Simulation summary

tetragonal Ba2ZnN2 (I4/mmm) | AMSET without the carriers' screening of phonons (r²SCAN's bands fitted to HSE06's, with spin-orbit coupling) | μ_n at 600 K from AMSET: 6 cm² V⁻¹ s⁻¹ | n-type PF_max at 600 K calculated with AMSET: 6.9 μW/(cm K²) | Seebeck coefficient calculated with AMSET at 600 K and an electron concentration of 10¹⁹ cm⁻³: -410 μV K⁻¹ | peak dimensionless figure of merit for electron carriers at 600 K with an assumed phonon thermal conductivity κ_ph: 0.29 | μ_e (AMSET, 600 K, second-best axis): 4 cm² V⁻¹ s⁻¹ | inverse electron lifetime due to polar phonons in the impurity-free crystal at 600 K: 393.5 per ps
rhombohedral SrBi2Te4 (R-3m), temperature: 600, bands: hse06, carriers: electrons, doping: 19 | AMSET without the carriers' screening of phonons (r²SCAN's bands fitted to HSE06's, without spin-orbit coupling) | μ_n at 600 K from AMSET: 59 cm² V⁻¹ s⁻¹ | μ_e (AMSET, 600 K, second-best axis): 78 cm² V⁻¹ s⁻¹ | POP share of the total electron scattering rate at 600 K (pure crystal): 96 % | inverse electron lifetime due to polar phonons in the impurity-free crystal at 600 K: 116.8 per ps | AMSET-calculated mobility at 600 K for an electron concentration of 10¹⁹ cm⁻³: 50 cm² V⁻¹ s⁻¹ | σ (AMSET, n_e = 10¹⁹ cm⁻³, T = 600 K): 80 S/cm